First-principles data

Formula	Symmetry	Functional	Result
monoclinic La4AgAl	P21/m	DFT (r2SCAN)	(ρλ)_max (worst transport axis) 27.6 ×10⁻¹⁶ Ω m²
tetragonal Fe2NiSi	I4/mmm	DFT (r2SCAN)	(ρλ)_max (worst transport axis) 10.8 ×10⁻¹⁶ Ω m²; transport spin polarization P_t 52 %